DFT results

Calculations on Mn3Se4Te2 in P3m1 with PBEsol+DMFT yield a maximum long-time d-shell magnetic moment in the paramagnetic phase of 3.247 Bohr magnetons and a largest instantaneous d-electron local moment of 3.469 Bohr magnetons.
With HSE06 hybrid DFT, we obtain for NiCO5 in P1 a maximum atom-resolved spin moment of 1.663 Bohr magnetons.
With optB86b-vdW, we obtain for the (010) surface of Y6CSe3S2 in C2/m (17.4 Å thick) a calculated bandgap of 0.00 eV.
With DFT-LDA, we obtain for the (110) surface of Cs3BP2 in C2/c (13.2 Å film) an ionization potential (IP) of 2.19 eV.
Calculations on a neutral vacant Sc site (VSc) (next to 5 Br and 1 Ni) in NiSc7Br12 in R-3 (40-atom host supercell) with HSE06 hybrid DFT (remark: doubtful) yield a calculated maximum gap around the Fermi energy of 0.422 eV and a calculated energy gap between occupied and unoccupied states of 0.422 eV.
Calculations on Cu6CaSb4 in P3 with HSE06 hybrid DFT yield an electronic density of states near the Fermi level (within about 0.4 eV) of 0.306 states/eV per atom.
Calculations on a neutral vacant Ga site (VGa) in GaZn2Ir4Ti in P4/mmm (32-atom cell, μi = μi(pure element)) with r2SCAN meta-GGA yield a formation enthalpy of 3.57 eV.
With r2SCAN meta-GGA, we obtain for a neutral vacant Na site (VNa) (site 2 of 2) in InTlNa2S4 in P2/m (32-atom host supercell) a mean outward relaxation of the nearest neighbours around the defect of 0.038 Å and a maximum host-atom displacement of 0.100 Å.
With HISS, we obtain for a neutral S-on-Br antisite in a sheet of ZrS2Br2 (30-atom cell) (remark: doubtful) an ionization potential (IP) of 7.12 eV.
With DFT (PBEsol), we obtain for the (100) surface of SnSi4C in Imm2 (3.6 Å film) a surface energy per unit area of 0.85 J/m^2.
With HSE06 hybrid DFT, we obtain for a (10-10)-oriented film of Rh2Mg (roughly 13 Å in thickness, outermost Mg sites occupied by Cd) a calculated bandgap of 0.00 eV.
Calculations on AlLa2Mg in P4/mmm with DFT-LDA yield an electronic density of states near the Fermi level (within about 0.2 eV) of 0.948 states/eV per atom and a mean Fermi velocity ⟨vF⟩ of 2.708 10⁵ m/s.